Relaxed structures from a DFT study of interstitial S at the 1/2⟨110⟩ 60° dislocation in Al (Fm-3m)

They can include metastable forms and reference structures, such as a clean host or a free molecule. Learned potentials proposed many of the starting structures, and made any amorphous part.

The host after the guest has left (Al630), relaxed in PBEsol with the first 426 atoms held:
630
Lattice="43.3893 0 -0.7098 1.2841 27.7781 0.7352 0 0 8.5178" pbc="T T T"
Al 42.283 10.453 -0.291
Al 39.009 12.646 -0.262
Al 24.313 5.518 -0.17
Al 40.767 8.048 -0.192
Al 37.442 10.248 -0.186
Al 37.671 3.33 -0.068
Al 29.294 5.449 -0.14
Al 34.268 5.519 -0.109
Al 39.254 5.678 -0.104
Al 26.018 7.792 -0.125
Al 30.944 7.769 -0.119
Al 21.109 7.94 -0.125
Al 35.867 7.873 -0.133
Al 27.684 10.086 -0.096
Al 32.569 10.109 -0.125
Al 22.811 10.21 -0.08
Al 41.154 1.187 -0.003
Al 42.734 3.523 -0.03
Al 2.209 8.272 0.344
Al 3.698 10.674 0.251
Al 0.896 5.864 0.652
Al 2.873 1.386 0.794
Al 4.491 3.717 0.83
Al 44.328 24.488 0.819
Al 40.845 26.63 0.753
Al 41.233 19.77 0.943
Al 42.745 22.14 0.854
Al 8.019 1.49 0.991
Al 42.991 15.171 1.014
Al 39.718 17.365 1.043
Al 18.273 1.177 1.109
Al 13.153 1.408 1.09
Al 9.747 3.768 1.118
Al 6.125 5.994 1.135
Al 41.42 12.756 1.096
Al 20.053 3.373 1.179
Al 14.944 3.61 1.175
Al 21.814 5.596 1.242
Al 43.195 8.152 1.166
Al 39.868 10.345 1.187
Al 36.594 12.546 1.214
Al 35.153 3.246 1.332
Al 26.805 5.466 1.262
Al 31.78 5.468 1.298
Al 36.758 5.592 1.316
Al 16.768 5.804 1.251
Al 41.759 5.77 1.322
Al 11.492 6.012 1.274
Al 28.48 7.762 1.299
Al 33.406 7.808 1.298
Al 23.559 7.853 1.292
Al 18.676 8.045 1.302
Al 38.322 7.954 1.264
Al 13.914 8.303 1.338
Al 25.244 10.131 1.331
Al 30.127 10.079 1.312
Al 35.008 10.167 1.269
Al 38.609 1.086 1.392
Al 40.196 3.424 1.367
Al 9.278 8.399 1.398
Al 20.391 10.314 1.353
Al 15.6 10.571 1.396
Al 22.07 12.585 1.393
Al 17.28 12.84 1.433
Al 10.841 10.766 1.463
Al 12.485 13.056 1.479
Al 18.94 15.113 1.468
Al 14.131 15.335 1.505
Al 9.285 15.421 1.545
Al 15.8 17.611 1.541
Al 2.543 26.828 1.519
Al 4.59 8.361 1.597
Al 6.091 10.733 1.584
Al 7.673 13.087 1.55
Al 4.438 15.35 1.617
Al 1.169 17.57 1.647
Al 6.042 17.709 1.586
Al 10.927 17.733 1.557
Al 2.744 19.945 1.594
Al 17.502 19.881 1.586
Al 12.593 20.028 1.586
Al 7.667 20.05 1.58
Al 4.342 22.299 1.57
Al 14.298 22.302 1.631
Al 9.317 22.37 1.6
Al 5.97 24.639 1.578
Al 7.621 26.969 1.622
Al 2.851 12.971 1.67
Al 16.026 24.549 1.694
Al 10.992 24.67 1.651
Al 12.698 26.944 1.728
Al 1.298 10.569 1.763
Al 17.784 26.762 1.766
Al 1.9 3.621 2.147
Al 0.314 1.288 2.159
Al 3.465 5.945 2.217
Al 41.802 24.394 2.223
Al 43.389 26.731 2.198
Al 5.437 1.463 2.298
Al 43.678 19.864 2.326
Al 7.12 3.751 2.441
Al 43.83 12.869 2.449
Al 42.132 17.473 2.403
Al 15.714 1.298 2.523
Al 10.59 1.477 2.476
Al 42.283 10.453 2.548
Al 40.58 15.061 2.495
Al 17.508 3.488 2.596
Al 12.357 3.721 2.583
Al 40.767 8.048 2.648
Al 39.009 12.646 2.577
Al 29.294 5.449 2.7
Al 24.312 5.518 2.669
Al 34.268 5.519 2.73
Al 19.304 5.694 2.663
Al 39.254 5.678 2.736
Al 14.176 5.92 2.684
Al 8.78 6.023 2.666
Al 26.018 7.792 2.714
Al 30.943 7.769 2.72
Al 21.109 7.94 2.714
Al 35.867 7.873 2.706
Al 16.274 8.166 2.736
Al 27.684 10.086 2.743
Al 32.569 10.109 2.714
Al 37.442 10.248 2.653
Al 41.154 1.187 2.837
Al 37.671 3.33 2.771
Al 42.734 3.523 2.809
Al 11.592 8.408 2.785
Al 22.811 10.21 2.76
Al 17.988 10.436 2.791
Al 13.221 10.698 2.846
Al 19.672 12.708 2.832
Al 6.946 8.365 2.88
Al 8.466 10.761 2.934
Al 14.886 12.964 2.875
Al 10.078 13.096 2.929
Al 16.541 15.235 2.907
Al 11.711 15.399 2.942
Al 18.22 17.507 2.947
Al 5.264 13.044 3.023
Al 6.861 15.402 2.995
Al 3.602 17.651 3.031
Al 8.484 17.739 2.988
Al 13.367 17.689 2.969
Al 5.204 20.01 3.003
Al 15.051 19.967 3.008
Al 10.131 20.057 3.002
Al 1.852 22.226 2.984
Al 6.83 22.35 3.002
Al 11.806 22.353 3.037
Al 3.457 24.572 2.968
Al 8.481 24.676 3.034
Al 5.082 26.911 2.983
Al 3.698 10.674 3.091
Al 2.017 15.271 3.087
Al 16.796 22.224 3.058
Al 13.506 24.626 3.097
Al 10.161 26.978 3.105
Al 2.209 8.272 3.184
Al 15.237 26.868 3.173
Al 0.896 5.864 3.491
Al 2.873 1.386 3.633
Al 40.845 26.63 3.592
Al 4.491 3.717 3.669
Al 42.745 22.14 3.694
Al 44.328 24.488 3.658
Al 8.019 1.49 3.83
Al 41.233 19.77 3.782
Al 18.273 1.177 3.948
Al 13.153 1.408 3.929
Al 41.42 12.756 3.935
Al 42.991 15.171 3.853
Al 39.718 17.365 3.882
Al 20.053 3.373 4.018
Al 14.944 3.61 4.014
Al 9.747 3.768 3.958
Al 6.125 5.994 3.974
Al 43.195 8.152 4.005
Al 39.868 10.345 4.027
Al 26.805 5.466 4.102
Al 31.78 5.468 4.137
Al 21.814 5.596 4.082
Al 16.768 5.804 4.09
Al 11.492 6.012 4.114
Al 28.48 7.762 4.138
Al 33.406 7.808 4.137
Al 23.559 7.853 4.131
Al 18.676 8.045 4.142
Al 38.322 7.954 4.104
Al 35.008 10.167 4.108
Al 36.594 12.546 4.053
Al 38.609 1.086 4.231
Al 35.153 3.246 4.171
Al 40.196 3.424 4.206
Al 36.758 5.592 4.155
Al 41.759 5.77 4.161
Al 13.914 8.303 4.177
Al 9.278 8.399 4.238
Al 25.244 10.131 4.17
Al 30.127 10.079 4.152
Al 20.391 10.314 4.192
Al 15.6 10.571 4.235
Al 22.07 12.585 4.233
Al 10.841 10.766 4.302
Al 17.28 12.84 4.272
Al 12.485 13.056 4.318
Al 18.94 15.113 4.308
Al 14.131 15.335 4.344
Al 4.59 8.361 4.436
Al 6.091 10.733 4.423
Al 7.673 13.087 4.389
Al 9.285 15.421 4.384
Al 15.8 17.611 4.38
Al 6.042 17.709 4.425
Al 10.927 17.733 4.397
Al 2.744 19.945 4.433
Al 17.502 19.881 4.426
Al 12.593 20.028 4.425
Al 7.667 20.05 4.419
Al 4.342 22.299 4.409
Al 9.317 22.37 4.44
Al 5.97 24.639 4.417
Al 2.543 26.828 4.358
Al 2.851 12.971 4.509
Al 4.438 15.35 4.456
Al 1.169 17.57 4.487
Al 14.298 22.302 4.47
Al 16.026 24.549 4.533
Al 10.992 24.67 4.49
Al 7.621 26.969 4.461
Al 1.298 10.569 4.602
Al 17.784 26.762 4.605
Al 12.698 26.944 4.567
Al 0.314 1.288 4.998
Al 1.9 3.621 4.986
Al 43.389 26.731 5.037
Al 5.437 1.463 5.137
Al 3.465 5.945 5.056
Al 41.802 24.394 5.062
Al 42.132 17.473 5.243
Al 43.678 19.864 5.165
Al 10.59 1.477 5.316
Al 7.12 3.751 5.281
Al 43.83 12.869 5.289
Al 40.58 15.061 5.334
Al 15.714 1.298 5.362
Al 17.508 3.488 5.436
Al 12.357 3.721 5.422
Al 42.283 10.453 5.387
Al 39.009 12.646 5.417
Al 29.294 5.449 5.539
Al 24.312 5.518 5.508
Al 19.304 5.694 5.502
Al 14.176 5.92 5.523
Al 8.78 6.023 5.506
Al 35.867 7.873 5.545
Al 40.767 8.048 5.487
Al 37.442 10.248 5.493
Al 37.671 3.33 5.61
Al 42.734 3.523 5.648
Al 34.268 5.519 5.57
Al 39.254 5.678 5.575
Al 26.018 7.792 5.553
Al 30.944 7.769 5.56
Al 21.109 7.94 5.553
Al 16.274 8.166 5.576
Al 11.592 8.408 5.624
Al 27.684 10.086 5.582
Al 32.569 10.109 5.554
Al 22.811 10.21 5.599
Al 17.988 10.436 5.63
Al 41.154 1.187 5.676
Al 6.946 8.365 5.72
Al 13.221 10.698 5.685
Al 19.672 12.708 5.671
Al 14.886 12.964 5.714
Al 16.541 15.235 5.746
Al 8.466 10.761 5.773
Al 10.078 13.096 5.768
Al 6.861 15.402 5.835
Al 11.711 15.399 5.781
Al 18.22 17.507 5.787
Al 8.484 17.739 5.827
Al 13.367 17.689 5.809
Al 5.204 20.01 5.842
Al 15.051 19.967 5.847
Al 10.131 20.057 5.841
Al 1.852 22.226 5.823
Al 6.83 22.35 5.841
Al 3.457 24.572 5.807
Al 5.082 26.911 5.823
Al 3.698 10.674 5.93
Al 5.264 13.044 5.863
Al 2.017 15.271 5.926
Al 3.602 17.651 5.871
Al 16.796 22.224 5.897
Al 11.806 22.353 5.877
Al 13.506 24.626 5.936
Al 8.481 24.676 5.873
Al 10.161 26.978 5.945
Al 2.209 8.272 6.023
Al 15.237 26.868 6.012
Al 0.896 5.864 6.33
Al 40.845 26.63 6.432
Al 2.873 1.386 6.472
Al 4.491 3.717 6.508
Al 42.745 22.14 6.533
Al 44.328 24.488 6.497
Al 41.233 19.77 6.622
Al 8.019 1.49 6.669
Al 42.991 15.171 6.692
Al 39.718 17.365 6.722
Al 18.273 1.177 6.787
Al 13.153 1.408 6.769
Al 9.747 3.768 6.797
Al 6.125 5.994 6.814
Al 43.195 8.152 6.845
Al 41.42 12.756 6.775
Al 20.053 3.373 6.858
Al 14.944 3.61 6.853
Al 26.805 5.466 6.941
Al 21.814 5.596 6.921
Al 16.768 5.804 6.929
Al 38.322 7.954 6.943
Al 35.008 10.167 6.948
Al 39.868 10.345 6.866
Al 36.594 12.546 6.893
Al 35.153 3.246 7.01
Al 40.196 3.424 7.046
Al 31.78 5.468 6.976
Al 36.758 5.592 6.995
Al 41.759 5.77 7
Al 11.493 6.012 6.953
Al 28.48 7.762 6.977
Al 33.406 7.808 6.976
Al 23.559 7.853 6.971
Al 18.676 8.045 6.981
Al 13.914 8.303 7.016
Al 25.244 10.131 7.01
Al 30.127 10.079 6.991
Al 20.391 10.314 7.032
Al 38.609 1.086 7.071
Al 9.278 8.399 7.077
Al 15.6 10.571 7.074
Al 10.841 10.766 7.142
Al 22.07 12.585 7.072
Al 17.28 12.84 7.112
Al 18.94 15.113 7.147
Al 7.673 13.087 7.228
Al 12.485 13.056 7.157
Al 14.131 15.335 7.183
Al 9.285 15.421 7.223
Al 15.8 17.611 7.219
Al 10.927 17.733 7.236
Al 4.342 22.299 7.248
Al 2.543 26.828 7.197
Al 4.59 8.361 7.275
Al 6.091 10.733 7.262
Al 2.851 12.971 7.348
Al 4.438 15.35 7.295
Al 1.169 17.57 7.326
Al 6.042 17.709 7.265
Al 2.744 19.945 7.273
Al 17.502 19.881 7.265
Al 12.593 20.028 7.264
Al 7.667 20.05 7.258
Al 14.298 22.302 7.31
Al 9.317 22.37 7.279
Al 5.97 24.639 7.256
Al 10.992 24.67 7.33
Al 7.621 26.969 7.301
Al 1.298 10.569 7.442
Al 16.026 24.549 7.372
Al 17.784 26.762 7.445
Al 12.698 26.944 7.406
Al 0.314 1.288 7.838
Al 1.9 3.621 7.826
Al 3.465 5.945 7.895
Al 41.802 24.394 7.901
Al 43.389 26.731 7.876
Al 5.437 1.463 7.977
Al 43.678 19.864 8.005
Al 7.12 3.751 8.12
Al 43.83 12.869 8.128
Al 42.132 17.473 8.082
Al 15.714 1.298 8.202
Al 10.59 1.477 8.155
Al 40.58 15.061 8.174
Al 17.508 3.488 8.275
Al 12.357 3.721 8.262
Al 19.304 5.694 8.341
Al 8.78 6.023 8.345
Al 14.176 5.92 8.362
Al 16.274 8.166 8.415
Al 11.592 8.408 8.464
Al 17.988 10.436 8.47
Al 13.221 10.698 8.524
Al 19.672 12.708 8.511
Al 6.946 8.365 8.559
Al 8.466 10.761 8.613
Al 14.886 12.964 8.553
Al 10.078 13.096 8.607
Al 16.541 15.235 8.586
Al 11.711 15.399 8.621
Al 18.22 17.507 8.626
Al 13.367 17.689 8.648
Al 3.457 24.572 8.647
Al 5.264 13.044 8.702
Al 6.861 15.402 8.674
Al 3.602 17.651 8.71
Al 8.484 17.739 8.667
Al 5.204 20.01 8.681
Al 15.051 19.967 8.687
Al 10.131 20.057 8.68
Al 1.852 22.226 8.663
Al 16.796 22.224 8.737
Al 6.83 22.35 8.681
Al 11.806 22.353 8.716
Al 8.481 24.676 8.713
Al 5.082 26.911 8.662
Al 2.017 15.271 8.766
Al 13.506 24.626 8.776
Al 10.161 26.978 8.784
Al 15.237 26.868 8.852
Al 25.912 0.876 -0.268
Al 20.826 1.059 -0.305
Al 30.989 0.849 -0.161
Al 27.618 3.149 -0.19
Al 22.584 3.272 -0.233
Al 34.174 12.468 -0.155
Al 36.067 0.99 -0.058
Al 32.64 3.179 -0.117
Al 29.326 12.397 -0.083
Al 30.939 14.732 -0.087
Al 24.48 12.485 -0.044
Al 26.127 14.764 -0.017
Al 29.335 19.42 0.063
Al 27.112 21.808 0.188
Al 32.485 21.824 0.324
Al 28.859 24.051 0.341
Al 23.665 24.211 0.287
Al 25.456 26.413 0.371
Al 30.59 26.328 0.47
Al 34.119 24.1 0.632
Al 35.737 26.432 0.668
Al 37.714 21.954 0.81
Al 39.265 24.295 0.781
Al 23.373 0.953 1.126
Al 38.171 14.949 1.142
Al 36.403 19.546 1.119
Al 28.449 0.841 1.194
Al 25.104 3.194 1.203
Al 34.914 17.144 1.211
Al 33.528 0.907 1.317
Al 30.129 3.143 1.266
Al 31.751 12.417 1.306
Al 33.348 14.775 1.278
Al 26.901 12.42 1.359
Al 28.534 14.723 1.373
Al 23.726 14.856 1.426
Al 30.146 17.058 1.367
Al 31.667 19.453 1.421
Al 25.391 17.123 1.455
Al 20.624 17.385 1.51
Al 27.022 19.411 1.516
Al 22.338 19.655 1.564
Al 29.827 21.797 1.631
Al 24.434 21.901 1.618
Al 19.306 22.127 1.638
Al 26.251 24.1 1.717
Al 21.102 24.333 1.704
Al 28.019 26.343 1.823
Al 22.895 26.523 1.778
Al 31.489 24.067 1.856
Al 33.173 26.355 2.002
Al 35.145 21.873 2.082
Al 38.296 26.53 2.141
Al 36.71 24.197 2.154
Al 40.24 22.048 2.269
Al 38.806 19.665 2.426
Al 20.826 1.059 2.534
Al 37.314 17.248 2.538
Al 25.912 0.876 2.572
Al 27.618 3.15 2.649
Al 22.584 3.272 2.606
Al 35.761 14.847 2.632
Al 30.989 0.85 2.678
Al 32.64 3.179 2.722
Al 34.174 12.468 2.684
Al 32.521 17.086 2.718
Al 34.022 19.457 2.706
Al 36.067 0.99 2.781
Al 29.326 12.397 2.756
Al 24.48 12.485 2.796
Al 30.939 14.732 2.752
Al 26.127 14.764 2.822
Al 27.771 17.053 2.838
Al 21.332 14.981 2.868
Al 23.012 17.25 2.905
Al 29.334 19.421 2.902
Al 24.699 19.518 2.963
Al 19.935 19.776 2.998
Al 27.118 21.809 3.025
Al 21.842 22.017 3.05
Al 23.666 24.211 3.126
Al 18.557 24.448 3.121
Al 32.484 21.824 3.16
Al 28.862 24.052 3.181
Al 25.457 26.413 3.21
Al 20.337 26.644 3.192
Al 30.591 26.329 3.308
Al 34.12 24.1 3.47
Al 35.737 26.432 3.507
Al 37.713 21.953 3.649
Al 39.265 24.295 3.621
Al 28.449 0.841 4.034
Al 23.373 0.953 3.966
Al 25.104 3.194 4.042
Al 38.171 14.949 3.982
Al 36.404 19.545 3.958
Al 30.13 3.143 4.105
Al 31.751 12.417 4.145
Al 33.348 14.774 4.118
Al 34.914 17.144 4.05
Al 33.528 0.906 4.156
Al 26.901 12.42 4.198
Al 28.534 14.723 4.212
Al 30.146 17.059 4.207
Al 23.726 14.856 4.266
Al 25.391 17.122 4.294
Al 20.624 17.385 4.349
Al 31.667 19.454 4.26
Al 27.021 19.412 4.354
Al 22.339 19.655 4.404
Al 29.827 21.796 4.473
Al 24.434 21.901 4.456
Al 19.307 22.127 4.477
Al 21.102 24.333 4.544
Al 26.253 24.1 4.556
Al 22.895 26.523 4.617
Al 31.489 24.067 4.696
Al 28.02 26.343 4.663
Al 33.172 26.354 4.842
Al 35.145 21.872 4.921
Al 36.709 24.197 4.993
Al 38.295 26.53 4.981
Al 40.24 22.048 5.108
Al 38.806 19.665 5.265
Al 25.912 0.876 5.411
Al 20.826 1.059 5.373
Al 22.584 3.272 5.445
Al 37.314 17.248 5.378
Al 30.989 0.849 5.517
Al 27.618 3.149 5.488
Al 34.174 12.468 5.523
Al 35.761 14.847 5.471
Al 34.022 19.457 5.545
Al 36.067 0.99 5.62
Al 32.64 3.179 5.561
Al 29.326 12.397 5.595
Al 24.48 12.485 5.635
Al 30.939 14.732 5.591
Al 32.521 17.086 5.557
Al 26.127 14.764 5.661
Al 21.332 14.981 5.707
Al 27.771 17.053 5.677
Al 23.012 17.25 5.744
Al 29.335 19.419 5.742
Al 24.699 19.518 5.802
Al 19.936 19.776 5.838
Al 27.112 21.808 5.864
Al 21.843 22.017 5.889
Al 32.482 21.824 5.999
Al 28.861 24.051 6.02
Al 23.666 24.211 5.965
Al 18.557 24.448 5.961
Al 25.457 26.413 6.049
Al 20.337 26.644 6.031
Al 30.59 26.328 6.148
Al 34.117 24.099 6.309
Al 35.736 26.431 6.346
Al 37.714 21.954 6.488
Al 39.265 24.295 6.46
Al 23.373 0.953 6.805
Al 38.171 14.949 6.821
Al 36.403 19.546 6.797
Al 28.449 0.841 6.873
Al 30.13 3.143 6.944
Al 25.104 3.194 6.881
Al 34.914 17.144 6.889
Al 33.527 0.906 6.995
Al 26.901 12.42 7.037
Al 31.751 12.417 6.984
Al 33.348 14.775 6.957
Al 30.146 17.058 7.046
Al 28.534 14.723 7.051
Al 23.726 14.857 7.105
Al 25.391 17.123 7.134
Al 31.667 19.454 7.1
Al 20.624 17.385 7.188
Al 27.022 19.412 7.194
Al 22.339 19.655 7.243
Al 29.829 21.796 7.31
Al 24.43 21.901 7.296
Al 19.307 22.127 7.317
Al 26.251 24.099 7.395
Al 21.102 24.333 7.383
Al 31.489 24.066 7.536
Al 28.02 26.343 7.502
Al 22.896 26.523 7.456
Al 33.172 26.354 7.681
Al 35.146 21.873 7.761
Al 36.709 24.197 7.832
Al 38.295 26.53 7.82
Al 40.24 22.048 7.948
Al 38.806 19.665 8.104
Al 37.314 17.248 8.217
Al 35.761 14.847 8.311
Al 32.522 17.085 8.396
Al 34.022 19.457 8.384
Al 21.332 14.981 8.546
Al 27.771 17.053 8.517
Al 23.012 17.25 8.583
Al 24.699 19.518 8.642
Al 19.936 19.776 8.677
Al 21.842 22.017 8.729
Al 18.557 24.448 8.8
Al 20.337 26.644 8.87

The defect in the perfect supercell (Al243S), relaxed in PBEsol with the first 30 atoms held:
244
Lattice="22.1298 0 1.4196 12.2943 20.8642 1.4196 0 0 8.5178" pbc="T T T"
Al 9.016 9.273 1.42
Al 15.573 11.591 1.42
Al 9.836 6.955 2.839
Al 6.557 9.273 2.839
Al 11.475 9.273 2.839
Al 27.867 11.591 2.839
Al 19.671 13.91 2.839
Al 21.31 16.228 2.839
Al 9.016 9.273 4.259
Al 15.573 11.591 4.259
Al 25.408 11.591 4.259
Al 22.13 13.91 4.259
Al 9.836 6.955 5.679
Al 6.557 9.273 5.679
Al 11.475 9.273 5.679
Al 27.867 11.591 5.679
Al 19.671 13.91 5.679
Al 21.31 16.228 5.679
Al 9.016 9.273 7.098
Al 15.573 11.591 7.098
Al 25.408 11.591 7.098
Al 22.13 13.91 7.098
Al 9.836 6.955 8.518
Al 6.557 9.273 8.518
Al 11.475 9.273 8.518
Al 27.867 11.591 8.518
Al 19.671 13.91 8.518
Al 21.31 16.228 8.518
Al 25.408 11.591 9.937
Al 22.13 13.91 9.937
Al 4.162 2.32 1.444
Al 9.017 2.314 1.417
Al 13.89 2.317 1.413
Al 5.766 4.648 1.425
Al 10.649 4.638 1.418
Al 15.536 4.66 1.423
Al 7.385 6.96 1.421
Al 12.282 6.962 1.419
Al 17.198 6.992 1.414
Al 13.93 9.275 1.417
Al 10.655 11.579 1.421
Al 12.303 13.885 1.421
Al 13.944 16.212 1.422
Al 18.563 2.512 1.709
Al 1.651 2.332 2.841
Al 6.592 2.316 2.841
Al 11.444 2.312 2.834
Al 21.313 2.34 2.845
Al 8.21 4.641 2.84
Al 13.082 4.649 2.835
Al 3.305 4.653 2.841
Al 22.986 4.664 2.845
Al 4.929 6.964 2.839
Al 14.732 6.978 2.84
Al 19.683 6.982 2.84
Al 24.61 6.972 2.84
Al 16.388 9.301 2.833
Al 21.317 9.292 2.839
Al 26.236 9.282 2.841
Al 8.191 11.58 2.841
Al 13.118 11.58 2.84
Al 18.035 11.597 2.841
Al 22.955 11.597 2.842
Al 9.834 13.878 2.845
Al 14.761 13.899 2.841
Al 24.584 13.906 2.84
Al 29.501 13.885 2.841
Al 16.403 16.221 2.841
Al 26.215 16.213 2.843
Al 31.139 16.161 2.849
Al 13.126 18.532 2.849
Al 18.038 18.535 2.837
Al 22.943 18.534 2.84
Al 27.844 18.522 2.844
Al 29.483 20.828 2.849
Al 14.767 20.852 2.848
Al 19.679 20.853 2.839
Al 24.577 20.854 2.837
Al 16.235 2.319 2.89
Al 17.978 4.774 2.893
Al 11.492 16.167 2.861
Al 32.827 18.403 2.906
Al 4.165 2.322 4.238
Al 22.124 0 4.259
Al 9.019 2.312 4.261
Al 13.836 2.316 4.261
Al 18.845 2.322 4.264
Al 5.769 4.649 4.255
Al 10.645 4.639 4.261
Al 15.514 4.676 4.259
Al 20.498 4.669 4.258
Al 7.387 6.959 4.258
Al 12.288 6.964 4.262
Al 17.182 7.039 4.26
Al 22.146 6.973 4.26
Al 13.926 9.278 4.258
Al 18.86 9.296 4.261
Al 23.78 9.282 4.259
Al 10.658 11.573 4.259
Al 20.5 11.6 4.258
Al 12.306 13.871 4.259
Al 17.22 13.907 4.26
Al 27.037 13.896 4.259
Al 13.953 16.212 4.26
Al 18.853 16.224 4.259
Al 23.765 16.219 4.261
Al 28.675 16.204 4.255
Al 15.583 18.531 4.258
Al 20.488 18.536 4.259
Al 25.396 18.527 4.26
Al 30.312 18.504 4.261
Al 17.231 20.848 4.259
Al 27.023 20.837 4.259
Al 31.937 20.849 4.264
Al 22.125 20.851 4.258
Al 1.797 2.325 5.611
Al 16.242 2.318 5.633
Al 17.979 4.772 5.627
Al 6.581 2.315 5.678
Al 11.444 2.312 5.686
Al 21.313 2.345 5.673
Al 8.205 4.638 5.679
Al 13.086 4.65 5.685
Al 3.337 4.663 5.673
Al 22.986 4.663 5.679
Al 4.939 6.97 5.676
Al 14.734 6.975 5.678
Al 19.681 6.982 5.681
Al 24.611 6.972 5.682
Al 16.385 9.299 5.686
Al 21.314 9.292 5.682
Al 26.237 9.284 5.676
Al 8.193 11.581 5.678
Al 13.118 11.58 5.679
Al 18.038 11.597 5.677
Al 22.955 11.601 5.676
Al 9.832 13.877 5.675
Al 14.762 13.898 5.678
Al 24.584 13.906 5.676
Al 29.501 13.893 5.68
Al 11.495 16.164 5.658
Al 16.402 16.22 5.679
Al 26.223 16.216 5.679
Al 31.148 16.198 5.677
Al 13.127 18.531 5.668
Al 18.036 18.536 5.68
Al 22.942 18.53 5.677
Al 27.852 18.522 5.679
Al 32.774 18.534 5.678
Al 24.566 20.844 5.679
Al 29.477 20.842 5.678
Al 14.768 20.852 5.671
Al 19.68 20.853 5.678
Al 18.571 2.511 6.822
Al 4.16 2.323 7.102
Al 9.013 2.314 7.101
Al 13.891 2.318 7.105
Al 5.766 4.642 7.101
Al 10.648 4.638 7.1
Al 15.537 4.659 7.093
Al 20.517 4.661 7.092
Al 7.385 6.959 7.098
Al 12.281 6.962 7.097
Al 17.2 6.991 7.106
Al 22.145 6.981 7.098
Al 13.931 9.277 7.1
Al 18.857 9.285 7.101
Al 23.778 9.29 7.096
Al 10.656 11.58 7.098
Al 20.496 11.599 7.101
Al 12.306 13.884 7.098
Al 17.214 13.906 7.098
Al 27.038 13.899 7.099
Al 13.945 16.212 7.098
Al 18.854 16.224 7.101
Al 23.765 16.221 7.097
Al 28.677 16.203 7.101
Al 15.587 18.532 7.101
Al 20.489 18.541 7.097
Al 25.398 18.528 7.097
Al 30.311 18.5 7.095
Al 27.023 20.84 7.096
Al 31.936 20.845 7.089
Al 12.311 20.85 7.098
Al 17.226 20.853 7.097
Al 22.125 20.851 7.099
Al 32.828 18.399 8.448
S 19.756 1.693 8.529
Al 6.578 2.315 8.521
Al 11.454 2.315 8.517
Al 16.328 2.331 8.517
Al 21.81 2.53 8.517
Al 8.204 4.638 8.519
Al 13.093 4.648 8.516
Al 3.336 4.663 8.531
Al 17.997 4.683 8.521
Al 23.076 4.787 8.522
Al 4.938 6.971 8.525
Al 14.739 6.969 8.518
Al 19.683 6.968 8.52
Al 24.642 7.016 8.521
Al 16.389 9.29 8.517
Al 21.319 9.284 8.519
Al 26.242 9.293 8.521
Al 8.197 11.583 8.518
Al 13.12 11.583 8.519
Al 18.035 11.598 8.518
Al 22.953 11.596 8.519
Al 9.836 13.879 8.518
Al 14.759 13.903 8.519
Al 24.583 13.906 8.516
Al 29.501 13.886 8.513
Al 11.489 16.168 8.519
Al 16.401 16.218 8.519
Al 26.214 16.212 8.512
Al 31.138 16.161 8.507
Al 13.13 18.514 8.519
Al 18.041 18.535 8.52
Al 22.944 18.535 8.52
Al 27.845 18.521 8.511
Al 29.486 20.829 8.505
Al 14.787 20.858 8.519
Al 19.675 20.857 8.52
Al 24.578 20.855 8.521
Al 1.793 2.321 8.592
Al 20.515 4.662 9.949
Al 22.146 6.984 9.944
Al 18.856 9.286 9.935
Al 23.778 9.289 9.943
Al 20.495 11.599 9.936
Al 17.213 13.906 9.938
Al 27.031 13.889 9.935
Al 18.855 16.225 9.938
Al 23.764 16.222 9.936
Al 28.645 16.16 9.935
Al 30.224 18.376 9.935
Al 15.588 18.534 9.937
Al 20.488 18.54 9.938
Al 25.404 18.532 9.935
Al 31.922 20.336 9.932
Al 27.036 20.849 9.938
Al 12.313 20.854 9.936
Al 17.225 20.856 9.94
Al 22.125 20.853 9.939
